Simulation summary

PBEsol gives a neutral Si-on-Ni antisite defect (site 2 of 3) in PtNi₃Si₄ in Pm (32 atoms/cell) a D(E) averaged from about 0.4 eV below to about 0.4 eV above EF of 0.317 states/eV per atom.

r2SCAN predicts that a neutral N interstitial in ZrWAlC in P-6m2 (32-atom cell) has a D(E) averaged from about 0.4 eV below to about 0.4 eV above EF of 0.462 states/eV per atom.

r2SCAN gives Au on the Ag site (next to 12 Ag) in Ag₃Al₄ in I4/mmm (6.67% Au doping) a D(E) averaged from about 0.4 eV below to about 0.4 eV above EF of 0.286 states/eV per atom.

r2SCAN gives Co on the Pt site in PtPdNi₂Si₄ in Pm (1-in-4 replacement) a D(E) averaged from about 0.4 eV below to about 0.4 eV above EF of 0.277 states/eV per atom.

TPSS gives Sn on the Mg site in Mg₂Ag in I4/mmm (1-in-18 replacement) (remark: doubtful) a D(E) averaged from about 0.4 eV below to about 0.4 eV above EF of 0.279 states/eV per atom.

PBEsol gives HfZrTi₂Ge₄Si₄ in C222 a D(E) averaged from about 0.4 eV below to about 0.4 eV above EF of 0.351 states/eV per atom and a ZrTiGe₂Si₂–HfTiGe₂Si₂ mixing energy (F222 endmembers as reference) of 0.008 meV/atom.

LDA predicts that Ti₂TaNbC₄ in R3m has a D(E) averaged from about 0.4 eV below to about 0.4 eV above EF of 0.308 states/eV per atom.

PBEsol gives NbMoN₂ in P6̄m2 a D(E) averaged from about 0.4 eV below to about 0.4 eV above EF of 0.401 states/eV per atom.

PBE gives NbMo₂Al in Ama2 (remark: doubtful) a D(E) averaged from about 0.4 eV below to about 0.4 eV above EF of 0.638 states/eV per atom.

r2SCAN predicts that Th₂Cu in I4/mcm has a D(E) averaged from about 0.4 eV below to about 0.4 eV above EF of 1.071 states/eV per atom.

PBEsol+SOC gives orthorhombic PdSi a D(E) averaged from about 0.4 eV below to about 0.4 eV above EF of 0.290 states/eV per atom.

AM05 gives Co on the Ru site in RuNiAl₄ in R3̄m (1-in-4 replacement) a D(E) averaged from about 0.4 eV below to about 0.4 eV above EF of 0.492 states/eV per atom.

PBEsol predicts that a neutral N interstitial defect in KCu₄Se₃ in P4/mmm (32 atoms/cell) has a D(E) averaged from about 0.4 eV below to about 0.4 eV above EF of 0.387 states/eV per atom.

SCAN predicts that TiPt₇Si₈ in Pm has a D(E) averaged from about 0.4 eV below to about 0.4 eV above EF of 0.347 states/eV per atom.

rev-vdW-DF2 predicts that cubic Laves phase HfZn₂ has a D(E) averaged from about 0.4 eV below to about 0.4 eV above EF of 0.913 states/eV per atom.

PBEsol gives MoNbTe₄ in P6̄m2 a D(E) averaged from about 0.4 eV below to about 0.4 eV above EF of 0.463 states/eV per atom.